First-principles data

Calculations on a Ga dangling bond with As, As, O back bonds plus an extra Br, near the interface of Al$_{2}$O$_{3}$ and cation-terminated In$_{0.5}$Ga$_{0.5}$As(001) (depth 0.4 Å in In$_{0.5}$Ga$_{0.5}$As from interface 1, upper cation-terminated In$_{0.5}$Ga$_{0.5}$As(001)/Al$_{2}$O$_{3}$ interface) with r2SCAN meta-GGA (remark: one site in one model; the site was built around H, so may be tight; a lower structure may be missing; not checked against measurements) yield a Br binding energy at fixed charge state q = 0 (free-atom reference, positive = bound) of 3.52 eV, a Br binding energy E$_{b}$ (free-atom reference, E$_{F}$ at the In$_{0.5}$Ga$_{0.5}$As VBM, positive = bound) of 2.96 eV, a binding energy relative to an isolated Br atom with the Fermi level at midgap of In$_{0.5}$Ga$_{0.5}$As (positive = bound) of 3.06 eV and a binding energy relative to an isolated Br atom with the Fermi level at the conduction band minimum of In$_{0.5}$Ga$_{0.5}$As (positive = bound) of 3.15 eV. Calculations on a free-standing (110) film of 10 cation layers cut from rock salt (Fm-3m) AlN (2×2 cell, with 5 H2O taken up on each face per 46 Å² cell) with r²SCAN+rVV10 (remark: not checked against measurements) yield an average bond length of surface NH bridging 4 metal atoms of 2.01 Å, a Bader group charge averaged over surface NH species with 4-fold cation coordination of -1.63 e, an average bond length of surface NH$_{2}$ bridging 2 metal atoms of 1.95 Å, a Bader group charge averaged over surface NH$_{2}$ species with 2-fold cation coordination of -0.81 e, an average Bader charge q of non-cation-bound NH$_{3}$ at the surface of 0.02 e and a mean surface M–(μ_4-O) bond distance of 1.95 Å. With r2SCAN meta-GGA, we obtain for a sodium-on-silicon substitution in nickel disilicide (NiSi$_{2}$) (#225) a QTAIM atomic charge q(Na) of 0.75 e, a magnetic moment on the Na atom of 0 μ_B, a relaxation volume of 3.1 Å3, a minimum Na-Ni distance of 2.49 Å and a minimum Na-Si distance of 2.70 Å. With LAK on r²SCAN geometries, we obtain for an O atom (bonded to 1 Ga and 3 Zn; 2.81 Å from the defect) at an O vacancy with one H 2.1 Å away (charge -1; as H on metal; the missing O was bonded to 1 Ga and 2 Zn; the metals nearest to the vacant site are Ga at 1.4 Å, Zn at 1.7 Å, Zn at 1.7 Å, Zn at 2.9 Å and Ga at 3.2 Å) in amorphous gallium-zinc oxide (1:5 Ga:Zn) (remark: such values missed their lab check; a learned potential made the glass; metals trap two of the electrons, and in HSE06 such forms are almost never as stable as charge +1) a ¹⁷O quadrupolar coupling constant C_Q of -2.54 MHz. Calculations on a single platinum adatom on silver (111) subjected to 3% in-plane biaxial compression with DFT (PBEsol) (remark: the same calculation in r2SCAN+rVV10 missed its lab check on metal adatoms) yield an atomic adsorption energy with respect to the isolated atom (negative means binding) of -4.153 eV. With r²SCAN+rVV10, we obtain for the tetragonal P42/nmc phase of ZrO$_{2}$ with Sr on 3.12% of the cation sublattice, 1.56% of O sites vacant for charge compensation and a further 3.12% vacant without compensation (zero stress, one Zr$_{31}$SrO$_{61}$ special quasirandom structure (SQS)) (remark: this method missed its lab check) an energy referenced to the polar Pca21 structure of 10.7 meV per formula unit. Calculations on the zirconium-magnesium pair (Zr$_{\mathrm{Al}}$–Mg$_{\mathrm{Al}}$) in sapphire (alumina) (charge +1, spin 1/2, about C1 symmetry, nucleus: Mg with 6 O at 1.89 to 2.37 Å, part of the defect, 2.37 Å from the atom with the most spin) with DD-PBE0 on HSE06 geometries yield a C$_{Q}$(²⁵Mg) of 11.0 MHz and an atomic spin population (Voronoi partitioning) of 0.005 electrons. With LAK on r²SCAN geometries, we obtain for an O atom (bonded to 4 Zn; 3.29 Å from the defect) at an O vacancy holding one H (charge -1; as H on metal; the missing O was bonded to 2 In and 2 Zn; nearest metals Zn at 1.9 Å, In at 2.1 Å, In at 2.3 Å, Zn at 2.7 Å and Zn at 3.2 Å) in amorphous indium-zinc oxide (1:2 In:Zn) (remark: such values missed their lab check; a learned potential made the glass; it may ionize in a larger cell; metals trap two of the electrons, and in HSE06 such forms are almost never as stable as charge +1) a ¹⁷O quadrupolar coupling constant C_Q of 1.77 MHz. With transition-state theory on rev-vdW-DF2//r²SCAN+rVV10, we obtain for the reaction I* + H* → HI(g) (recombinative desorption) at two bonded surface atoms (Ge-I and Ge-H) on Ge(110) surface with its remaining dangling bonds terminated by H (1.36 nm² slab cell) (remark: r2SCAN+rVV10 missed its lab check on barriers; the products lie above the transition state) a log10 of the rate coefficient for crossing the barrier, in s⁻¹, at 300 °C of -0.8, a log10 of the rate coefficient for crossing the barrier, in s⁻¹, at 400 °C of 1.3 and a log10 of the rate coefficient for crossing the barrier, in s⁻¹, at 500 °C of 2.9. With r²SCAN+rVV10, we obtain for the reaction O-H* + InMe3 → O-InMe2* + CH4 (first ligand exchange) on hydroxylated m-HfO$_{2}$($\bar{1}$11) (2.3 terminal OH, 2.3 bridging OH and 2.3 H$_{2}$O per nm²) (1.31 nm² slab cell) a q$_{Bader}$ of the reacting H atom at the TS of 0.46 e, a q$_{Bader}$ of the reacting In atom at the TS of 1.42 e and a q$_{Bader}$ of the reacting C atom at the TS of -0.46 e. With r²SCAN with HSE06 band edges, we obtain for the argon interstitial in cubic scandium oxide (#206) (μ$_{i}$ = μ$_{i}$(pure element) for every species) (remark: a lower state may be missing; not checked against measurements) an energy of defect formation with the Fermi level at the gap centre of 5.69 eV and a most stable charge state with the Fermi level at midgap of 0.00 e. With r²SCAN ΔSCF, we obtain for the indium-germanium pair (In$_{\mathrm{Ga}}$–Ge$_{\mathrm{Ga}}$) in wurtzite gallium nitride (#186) (charge +1, atom: In with 4 N at 2.09 to 2.14 Å, part of the defect) (remark: such values missed their lab check, which had only other elements) an In 3d core-level shift with respect to In_Ga in the 0 charge state of 0.48 eV, an initial-state contribution to the In 3d core-level shift relative to substitutional In on the Ga site in charge state 0 of 0.47 eV and a final-state component of the In 3d CLS (vs. In_Ga with q = 0) of 0.01 eV.